According to r²SCANh, AgBi12In19O48 (space group P1, No. 1) has a theoretical minimum direct band gap of 1.85 eV and a theoretical density of 7.77 g/cm^3.
At the r²SCAN level, CeZr6Sn16TcO48 (space group P3, No. 143) shows a theoretical density of 6.48 g/cm^3, a formation energy ΔEcp relative to the most competing phases of 106 meV/atom and a cohesive energy per atom of 5.53 eV atom⁻¹.
At the r²SCAN level, Ba2NiTiO6 (space group R3m, No. 160) shows a theoretical band gap Eg of 1.49 eV.
At the HSE06, as a correction to r²SCAN level, the hexagonal lanthanum(III) oxide (01-11) surface (remark: about 0.5 eV more on a face of like energy) shows an EA (HSE06) of 0.63 eV and an ionization energy of the lowest-energy surface (HSE06) of 5.91 eV. Measurements on La2O3 (P-3m1) find an electron affinity of 1.9 eV.
At the r²SCAN level, CaMg7Ni2O10 (space group C2/m, No. 12) shows an average volume per atom of 9.7 Å^3/atom.
At the optB86b-vdW level, BaSr2As2S6 (space group Cc, No. 9) shows an average volume per atom of 25.6 Å^3/atom.
At the r²SCAN level, the Al2BiSb (11-20) surface (space group R3m, No. 160) (remark: on (11−20), with the saddle 0.28 eV below the gas) shows a r2SCAN activation energy for H2O dissociation from the gas phase of 0.00 eV.
At the r²SCAN level, potassium metasilicate (K2SiO3) (space group Cmcm, No. 63) shows a theoretical density of 2.59 g/cm^3, a formation energy ΔEcp relative to the most competing phases of 20 meV/atom and a cohesive energy per atom of 5.00 eV atom⁻¹. In the lab, K2SiO3 (phase not stated) shows a density of 2.27 g/cm³.
At the r²SCAN+rVV10 level, ThZrBi (space group C2/m, No. 12) shows a magnetic moment of 0.00 Bohr magnetons per atom.
At the r²SCAN level, Ac2ScGaO6 (space group R-3, No. 148) shows a magnetic moment of 0.00 Bohr magnetons per atom.
According to r²SCAN+U+rVV10, a (201)-oriented surface of vanadium dioxide fluoride (VO2F) (space group P2_1/c, No. 14) has an E_surf of 0.40 J/m².
According to vdW-DF3-opt2, TaNbS (space group P4/nmm, No. 129) has an average volume per atom of 16.7 Å^3/atom.